[PBEsol + Boltzmann transport] C54 TiSi2(001) under a thin melt-quenched SiO2 layer deposited with about 4 extra O atoms per nm², layer of 42 atoms per nm², mean of 2 samples, 157 Å² surface cell, with a the shortest axis and c the longest (remark: the same calculation in r2SCAN missed its lab check on pure metals; a learned potential made the layer; the bare face reconstructs in this cell): diffuseness 1 - p of electron scattering (share of drift momentum lost, 0 if specular) = 0.822, added resistivity times thickness per surface of a thick film (averaged over current directions) = 13.55 μΩ cm nm, added resistivity times thickness per surface of a thick film (current along [100]) = 15.43 μΩ cm nm, added resistivity times thickness per surface of a thick film (current along [010]) = 11.67 μΩ cm nm
[RPBE//rev-vdW-DF2] Cu(dmap)2 adsorbed on Al-terminated θ-CuAl2(001) precovered with 1.6 dmap per nm², 1.83 nm² cell, dmap: 1-dimethylamino-2-propoxide (remark: the same calculation in rev-vdW-DF2 missed its lab check on clean surfaces; the layer rearranges into a higher form than its reference, and a lower one may exist): adsorption energy (negative if bound) = -1.03 eV, change in adsorption energy from the clean surface (positive if weaker) = 1.65 eV
[ωB97M-V//ωB97X-D3(BJ)] gas-phase dissociation SiHMeCl2⁺ → SiHCl2 + CH3⁺ (remark: not checked against measurements): dissociation energy at 0 K = 3.19 eV
[r²SCAN] 180° DW on (010) in o-ZrO₂ (Pca21), tetragonal pattern unchanged, polar layers kept in register, +2% biaxial strain in the plane normal to the polar axis (remark: not checked against measurements; the step's two ends differ): barrier for the whole wall to move one step (with oxygen staying in its cation tetrahedron) = 22.1 mJ/m²